{"formula": "GeSi2O2", "sg": "P42/mnm", "xc": "r²SCAN", "net magnetization [μB per atom]": 0.00}
{"formula": "NaRu2O4", "sg": "Pnma", "xc": "r²SCAN", "net magnetization [μB per atom]": 0.00}
{"formula": "Zn2TiTe4", "sg": "P-3m1", "xc": "r2SCAN+rVV10", "remark": "the magnetic order is undecided", "net magnetization [μB per atom]": 0.00}
{"formula": "Lu3TlC", "sg": "Pm-3m", "xc": "r²SCAN", "net magnetization [μB per atom]": 0.00}
{"formula": "CuMoO3", "sg": "P-1", "xc": "r²SCAN", "net magnetization [μB per atom]": 0.00}
{"formula": "Sr4Mo4O11", "sg": "Pba2", "xc": "r²SCAN", "remark": "the magnetic order is undecided", "net magnetization [μB per atom]": 0.05}
{"formula": "MgPdCu", "sg": "P3", "xc": "r²SCAN", "net magnetization [μB per atom]": 0.00}
{"formula": "Cd2Zn5FeSnS9", "sg": "Cm", "xc": "r²SCAN", "net magnetization [μB per atom]": 0.00}